Task: estimate the HSE06 result for CdZn6S7 (R3m) (strained +5.4% in shear between [11-20] and [0001]).
Answer: min. optical phonon freq. at Γ (imag. as negative) 31.05 1/cm